crystal  space group  case  functional  remark  surface energy γ [J m-2]
InBiSe2(10-10) surface  No. 166  11.0 Å film  DFT-PBEsol  -  0.4
Sc2ZrPd3(110) surface  No. 123  4.6 Å film  DFT-r2SCAN  -  1.3
AlB2-type magnesium diboride(10-11) surface  -  8.5 Å film  SevenNet-l3i5 (machine-learned potential)  -  1.6
WIr2Ga(110) surface  No. 123  8.0 Å film  DFT-HSE06  doubtful: it includes the strain energy of another functional's geometry  2.9
Hg2ZnSeTe2(010) surface  No. 8  8.8 Å film  DFT-PBEsol  -  0.2
ordered Cd0.5Hg0.5S(100) surface  No. 115  10.4 Å film  DFT-PBEsol  -  0.3
YNiGe2(100) surface  No. 63  10.1 Å film  SOGGA  doubtful: it includes the strain energy of another functional's geometry  1.5
La4Cu2O(100) surface  No. 139  4.9 Å film  DFT-HSE06  doubtful: it includes the strain energy of another functional's geometry  0.8